Calculated properties

Calculations on Sc₇Zr₂ in Cmcm with r²SCAN yield an average Sc Bader charge of 0.78 e and an average Zr Bader charge of -2.55 e.

Calculations on CrV(PO4)2F2 in P-1 with r2SCAN+U yield an elastic stiffness C24 of -27.7 GPa, an elastic stiffness C25 of -9.6 GPa, an elastic stiffness C26 of 18.6 GPa, an elastic stiffness C34 of -4.4 GPa, an elastic stiffness C35 of 22.2 GPa and an elastic stiffness C36 of 11.7 GPa.

With r²SCAN, we obtain for MgNi₇Sb₂ in I4/mmm a V/N of 14.0 A^3/atom.

Calculations on Hf₂ZrIr in P4/mmm with r²SCAN yield a resistivity–mean free path product along the worst axis of 12.7 ×10⁻¹⁶ Ω m².

With r²SCAN, we obtain for Ti₆GaN in R-3 a density of states at the Fermi level of 0.72 per eV per atom.

Calculations on Ta₄GeB₃ in P6₃/mmc with r²SCAN yield a minimum Ta–B interatomic distance of 2.23 Å and a minimum Ta–Ge interatomic distance of 2.71 Å.

With r2SCAN+rVV10, we obtain for AmSn3I8 in P3m1 a magnetic moment of 0.58 μB per atom.

With r2SCAN+rVV10, we obtain for EuGa₂Te₄ in Cccm a V/N of 31.9 A^3/atom.

Calculations on BiICl4 in C2/c with r2SCAN+rVV10 yield a 6s-projected electron count per Bi site in the occupied bands of 2.0, an occupied Bi 6s band center relative to the valence band maximum of -9.52 eV, a 6p-projected electron count per Bi site in the occupied bands of 1.8, a 5p-projected electron count per I site in the occupied bands of 4.7, an occupied I 5p band center relative to the valence band maximum of -1.61 eV and a 3p-projected electron count per Cl site in the occupied bands of 5.4.

With r2SCAN+rVV10, we obtain for C18H14Cl4N2O6 in P-1 an elastic stiffness C24 of 9.0 GPa, an elastic stiffness C25 of -8.1 GPa, an elastic stiffness C26 of -13.1 GPa, an elastic stiffness C34 of 8.8 GPa, an elastic stiffness C35 of -10.1 GPa and an elastic stiffness C36 of -12.1 GPa.

Calculations on PbCu2(SeO3)3 in P-1 with r2SCAN shifted to the HSE06 gap yield a threshold energy for direct absorption of 1 per micrometer of 3.58 eV, a calculated absorption edge offset above Eg of 0.22 eV, a threshold energy for direct absorption of 10 per micrometer of 3.75 eV, a 589 nm absorption coefficient due to k-conserving transitions of 0.00 per μm and an ideal solar cell efficiency η (thickness L = 0.5 μm, direct absorption) of 1.2 %.

With r²SCAN, we obtain for La₁₀Sn₃Ge₃ in P-62m a tin electric field gradient (Vzz) of 6.58 ×10²¹ V/m², a Sn-site field-gradient asymmetry parameter of 0.47, a germanium electric field gradient (Vzz) of 5.18 ×10²¹ V/m², a Ge-site field-gradient asymmetry parameter of 0.99, a magnitude of e²qQ/h at the Ge site of 24.5 MHz and a highest nuclear quadrupole resonance frequency of germanium of 3.74 MHz.

Calculations on C₁₃H₁₁Cl₂N in P-1 with r2SCAN+rVV10 yield a V/N of 9.9 A^3/atom.

With r2SCAN shifted to the HSE06 gap, we obtain for Ba₂AgO₃ in Immm a threshold energy for direct absorption of 10 per micrometer of 1.31 eV.

Calculations on LaAg₂InF₈ in P2/m with r²SCAN yield a shear modulus of 20.1 GPa, a Young's modulus of 55.0 GPa, a transverse contraction ratio of 0.37, a density of 5.87 g/cm³, a K of 67.2 GPa and an elastic anisotropy index Aᵁ of 3.2.

With HSE, we obtain for LaCrS₃ in Pnma a calculated electronic band gap of 1.06 eV.

With r²SCAN, we obtain for TmMo6Se8 in R-3 a mean interband ε″ (800–2500 nm) of 3.8.

With r2SCAN+U, we obtain for Li₃Mn₄PaO₁₂ in Im-3 a lithium electric field gradient (Vzz) of 0.35 ×10²¹ V/m², a Li-site field-gradient asymmetry parameter of 0.20, a magnitude of e²qQ/h at the Li site of 0.334 MHz, a highest nuclear quadrupole resonance frequency of lithium of 0.168 MHz, a manganese electric field gradient (Vzz) of -1.99 ×10²¹ V/m² and a Mn-site field-gradient asymmetry parameter of 0.00.

With r²SCAN, we obtain for BaRh₅P₃ in Cmcm a resistivity–mean free path product along the worst axis of 39.7 ×10⁻¹⁶ Ω m².

With r²SCAN, we obtain for TiN in P6₃/mmc a real permittivity ε′ at 633 nm of -6.4 and an imaginary permittivity ε″ at 633 nm of 13.

Calculations on Ti4C2AsTe in P-6m2 with r²SCAN yield a carbon electric field gradient (Vzz) of 0.22 ×10²¹ V/m², a C-site field-gradient asymmetry parameter of 0.00, an arsenic electric field gradient (Vzz) of -8.45 ×10²¹ V/m², an As-site field-gradient asymmetry parameter of 0.00, a magnitude of e²qQ/h at the As site of 63.6 MHz and a highest nuclear quadrupole resonance frequency of arsenic of 31.8 MHz.

With r2SCAN+U, we obtain for SrLa₂Mn₂O₇ in I4mm a magnetic moment of 0.67 μB per atom.

With r²SCAN, we obtain for La3CoAl3Si2 in P-62m a V/N of 21.8 A^3/atom.

Calculations on C10H9ClN4S in P-1 with r2SCAN+rVV10 yield an E_hull of 306 meV/atom, a cohesive energy of 4.84 eV per atom and a density of 1.54 g/cm³.